Formula  Space group  Functional  net spin moment [Bohr magnetons per atom]
rhombohedral F3LiZn  R3c  r2SCAN  0.00
orthorhombic CaNaP  Pmc21  PBEsol  0.00
tetragonal HgI4Na2  P-4m2  HSE06  0.00
tetragonal PbS4Sr3  P4/mmm  r2SCAN  0.00
monoclinic Ga5O12Sc3  Pc  r2SCAN  0.00
orthorhombic AlF6MgNa  Imma  r2SCAN  0.00
tetragonal BCsNa2P2  I4/mmm  r2SCAN+rVV10  0.00
rhombohedral O13Th5Y2  R3m  r2SCAN  0.00
orthorhombic AlAuCa  Pnma  r2SCAN+rVV10  0.00
TlRa2TaO6  Fm-3m  r2SCAN  0.00
orthorhombic AlPS4  P222  optB86b-vdW  0.00
TaVO5  Cc  r2SCAN  0.00